Compound; System; Method; Remark; Result
reaction Ru(dmpd)2* → Ru(CH3C(CH2)CHC(CH2)CH2)(dmpd)* + H* on Ru(10-15) precovered with 1.2 dmpd per nm²; 1.69 nm² cell, dmpd: 2,4-dimethylpentadienyl; harmonic transition-state theory on RPBE//rev-vdW-DF2; "an adsorbed state may be short-lived; may be too fast, as any rise to the separated fragments isn't counted; the reactant is unbound in this method, so this means little"; "log10 of the forward rate constant in s⁻¹ at 200 °C 9.3; log10 of the forward rate constant in s⁻¹ at 300 °C 9.8; log10 of the forward rate constant in s⁻¹ at 400 °C 10.3"
the reaction Si3H8* + Cl* → SiH3SiH2SiH2* + HCl* on Si-terminated PtSi(011) (axes b < a < c) precovered with 6.3 Cl per nm²; 1.58 nm² cell; harmonic transition-state theory on optB88-vdW//rev-vdW-DF2; "the same calculation in rev-vdW-DF2 missed its lab check on clean surfaces' barriers; the layer rearranges into a higher form than its reference, and a lower one may exist"; "log10(kf/s⁻¹) at 200 °C, per site at unit coverages -7.2; log10(kf/s⁻¹) at 300 °C, per site at unit coverages -4.0; log10(kf/s⁻¹) at 400 °C, per site at unit coverages -1.7"
reaction IrCp(CO)2* + H* → Ir(CO)2* + CpH* on Ir(111); -; harmonic transition-state theory on r2SCAN+rVV10//rev-vdW-DF2; "the same calculation in rev-vdW-DF2 missed its lab check on barriers; an adsorbate's ring lies on the surface, and has nearly left its metal; the saddle is only one stage's, and another may be higher; a lower path, on which other bonds change too, may exist; DFT didn't follow the whole path"; "log10(kf/s⁻¹) at 200 °C, per site at unit coverages -0.6; log10(kf/s⁻¹) at 300 °C, per site at unit coverages 1.9; log10(kf/s⁻¹) at 400 °C, per site at unit coverages 3.6"
H2O* dissociating to OH* + H* on Rh(111) at 2.5 Me-amd/nm²; 1.57 nm² cell, Me-amd: N,N'-dimethylacetamidinate; harmonic transition-state theory on RPBE//rev-vdW-DF2; -; "log10 of the forward rate constant in s⁻¹ at 200 °C -0.9; log10 of the forward rate constant in s⁻¹ at 300 °C 1.1; log10 of the forward rate constant in s⁻¹ at 400 °C 2.6; log₁₀(k_−1/s⁻¹), reverse step, per site with θ = 1 for each reacting adsorbate, T = 300 °C 5.5"
splitting of CH3NC(CH2)NCH3* into CH3NCNCH3* and CH2* on the silicon-terminated (111) face of CoSi2 already carrying 5.4 adsorbed chlorine atoms per square nanometer; surface cell area 1.12 nm²; harmonic transition-state theory on RPBE//rev-vdW-DF2; "the surface itself rearranges; the layer rearranges into a lower form than its reference; the layer has a lower arrangement that the search missed; counts from the reactant's rearranged layer; the barrier may be too low, as DFT didn't follow the whole path"; "log10 of the forward rate constant in s⁻¹ at 200 °C 3.6; log10 of the forward rate constant in s⁻¹ at 300 °C 5.4; log10 of the forward rate constant in s⁻¹ at 400 °C 6.7; log₁₀(k_−1/s⁻¹), reverse step, per site with θ = 1 for each reacting adsorbate, T = 300 °C 2.1"
bromine loss from adsorbed SiBr4 (SiBr4* → SiBr3* + Br*) on the Mo/Si-terminated (110) slab of tetragonal MoSi2; -; harmonic transition-state theory on RPBE//rev-vdW-DF2; the barrier may be too low, as DFT didn't follow the whole path; "log10 of the forward rate constant in s⁻¹ at 200 °C 9.1; log10 of the forward rate constant in s⁻¹ at 300 °C 9.6; log10 of the forward rate constant in s⁻¹ at 400 °C 10.0; log₁₀(k_−1/s⁻¹), reverse step, per site with θ = 1 for each reacting adsorbate, T = 300 °C 4.0; reactive sticking coefficient at 300 °C (log10) 0.0"
reaction Ni(tmeda)Cl2* + H* → Ni(tmeda)Cl* + HCl* on Ni/Si-terminated NiSi(111) precovered with 2.6 H per nm²; 1.54 nm² cell, tmeda: tetramethylethylenediamine; harmonic transition-state theory on rev-vdW-DF2; "this method missed its lab check on clean surfaces' barriers; an adsorbed state may be short-lived; the layer rearranges into a higher form than its reference, and a lower one may exist; may be too fast, as any rise to the separated fragments isn't counted"; "log10(kf/s⁻¹) at 200 °C, per site at unit coverages 0.7; log10(kf/s⁻¹) at 300 °C, per site at unit coverages 2.9; log10(kf/s⁻¹) at 400 °C, per site at unit coverages 4.5"
reaction H2* → 2 H* on Al-terminated Al3Ta(110) precovered with 3.6 N(CH3)2 per nm²; surface cell area 1.4 nm²; harmonic transition-state theory on r2SCAN+rVV10//rev-vdW-DF2; "the same calculation in rev-vdW-DF2 missed its lab check on clean surfaces' barriers; the saddle is mainly another motion than the bond's breaking"; "log10 of the forward rate constant in s⁻¹ at 200 °C 1.3; log10 of the forward rate constant in s⁻¹ at 300 °C 2.9; log10 of the forward rate constant in s⁻¹ at 400 °C 4.0; log₁₀(k_−1/s⁻¹), reverse step, per site with θ = 1 for each reacting adsorbate, T = 300 °C -0.8; log₁₀ of the reaction probability per gas-surface collision at 300 °C, without blocking by the layer -9.1"